Simulation summary

| crystal | theory | center of gravity of the occupied Pd d-projected DOS [eV] |
|---|---|---|
| keithconnite (Pd20Te7) | DFT-r2SCAN | -2.80 |